{"formula": "OH-terminated α-cristobalite SiO₂(101) with 4.9 OH nm⁻² as single silanols", "case": "reaction O-SiH3* + HCOOH → O-SiH2(O2CH)* + H2 (co-reactant's ligand exchange; following O-H* + SiH3(NiPr2) → O-SiH3* + HNiPr2; the grafted Si is bonded to one O of the surface), 1.63 nm² cell", "xc": "transition-state theory on rev-vdW-DF2//r2SCAN+rVV10", "remark": "r2SCAN+rVV10 missed its lab check on barriers", "log10 of the rate of crossing the barrier in s⁻¹ (from the gas at 1 Torr, per free site, 100 °C)": -6.6, "log10 of the rate of crossing the barrier in s⁻¹ (from the gas at 1 Torr, per free site, 200 °C)": -5.2, "log10 of the rate of crossing the barrier in s⁻¹ (from the gas at 1 Torr, per free site, 300 °C)": -4.3, "log10 of the rate of crossing the barrier in s⁻¹ (from the gas at 1 Torr, per free site, 400 °C)": -3.6, "log10 of the rate constant of crossing the barrier in s⁻¹ (from the adsorbed state, 100 °C)": -4.3, "log10 of the rate constant of crossing the barrier in s⁻¹ (from the adsorbed state, 200 °C)": -1.0}
{"formula": "bare Cu(111)", "case": "C atom (bonded to 3 H and N; one of 2 alike) of intact adsorbed AlH3(NEtMe2), coverage 1.14 per nm²", "xc": "r2SCAN on r2SCAN+rVV10 geometries", "remark": "at best metastable, as a reacted form is lower", "Bader charge of C (ground state) [e]": 0.34}
{"formula": "amorphous Ga-Zn oxide (Ga:Zn = 1:2)", "case": "O atom (bonded to 1 Ga and 3 Zn; 3.29 Å from the defect) at interstitial H (charge +1; as a hydroxyl; nearest metals Zn at 2.3 Å, Zn at 2.4 Å, Ga at 2.5 Å, Zn at 2.5 Å and Zn at 2.5 Å)", "xc": "LAK on r2SCAN geometries", "remark": "such values missed their lab check; a learned potential made the glass", "quadrupole coupling C_Q of ¹⁷O [MHz]": -2.55}
{"formula": "attack of H₃PO₄(aq) that breaks the Si–N bond of SiF₃-N(SiH₃)₂ (a cluster representing silicon nitride)", "case": "1 further explicit water, etchant at 1 mol/L, associative path", "xc": "ωB97M-V/SMD//B3LYP-D4", "remark": "this method missed its lab check", "Gibbs energy of the reactant complex relative to the separated reactants (25 °C) [kJ/mol]": 25.8, "Gibbs energy of the first transition state relative to the separated reactants (Si-O forms, 25 °C) [kJ/mol]": 28.3, "Gibbs energy of the first intermediate relative to the separated reactants (adduct, 25 °C) [kJ/mol]": 14.7, "Gibbs energy of the second transition state relative to the separated reactants (H transfer, 25 °C) [kJ/mol]": 42.6, "Gibbs energy of the second intermediate relative to the separated reactants (adduct, 25 °C) [kJ/mol]": 12.2, "Gibbs energy of the third transition state relative to the separated reactants (Si-N breaks, 25 °C) [kJ/mol]": 25.8}
{"formula": "O_i near the SiO₂/4H-SiC(112̄0) interface", "case": "0.8 Å into the amorphous SiO2 from interface 1, bonded to 2 Si at charge 0, bonded to 2 Si at charge -2", "xc": "HSE06", "remark": "one site in one model; includes a wider rearrangement of the stack; the defect moves or rebonds away from this site; not converged with the cell's size; its depth differs with its charge; this method missed its lab check; includes rebonding", "mass-weighted displacement ΔQ between the charge states (0/-2) [amu^½ Å]": 19.6}
{"formula": "a Si dangling bond (backed by one Ge, one O and one Si) near the interface of HfO2/SiO2 on Si0.5Ge0.5(001) strained to Si", "case": "0.4 Å into the Si0.5Ge0.5 from interface 4, the lower (001) face of Si0.5Ge0.5 against SiO2, total charge 0, reaction: among the atoms of Si• + HF, a step that breaks Hf-F and forms Si-F", "xc": "HSE06", "remark": "one path at one site in one model; the products have a lower arrangement; not checked against measurements", "energy of the final state relative to the neutral dangling bond alone and HF in the gas [eV]": -0.99}
{"formula": "silicon monovacancy near the interface of Si₄O₅N₂ with the (001) face of silicon", "case": "3.4 Å into the Si from interface 1, at a site bonded to 4 Si", "xc": "HISS", "remark": "one site in one model; one charge is only metastable; the defect moves or rebonds away from this site; a nearby site is lower; a lower state of another sort isn't counted; not converged with the cell's size; the same calculation in HSE06 missed its lab check", "transition level above valence band of Si (-2/-3) [eV]": 1.76}
{"formula": "(2×2)-O/Ru(0001) (0.25 ML, hcp hollow)", "case": "surface Ru atom (bonded to 9 Ru, and to C and O of the adsorbate; 1.2 Å below the adsorbate-free surface's top heavy atom; one of 3 alike) beside intact adsorbed Co(CO)3(NO), coverage 0.99 per nm²", "xc": "r2SCAN+rVV10", "shortest bond length Ru-Ru [Å]": 2.56, "longest bond length Ru-Ru [Å]": 2.74, "bond length Ru-C (to the adsorbate) [Å]": 2.16, "bond length Ru-O (to the adsorbate) [Å]": 2.18}